Computed values

Crystal  Space group  Case  Theory  E(ε) − E(0) [meV atom⁻¹]  Uniaxial tensile stress (negative in compression) [GPa]
Al4P3As  No. 115  -1.6% uniaxial strain along [100]  PET-OMat-S (machine-learned potential)  2.151  -1.998